DFT results

At the revTPSS level, the (1 1 0) facet of InP (12.6 Å film) shows a computed E_g of 1.13 eV. Measurements on bulk InP (cubic, F-43m) find a band gap of 1.34 eV (293 K).
According to BLYP, the (001) surface of MoO2 [Fd-3m] (4.1 Å film) has a computed E_g of 0.00 eV.
At the PBEsol level, the (11-20) surface of TiSiC2 [P3m1] (6.5 Å film) shows a computed E_g of 0.85 eV.
At the PBE+D3(BJ) level, PbP₆ [No. 2] shows a computed E_g of 0.00 eV.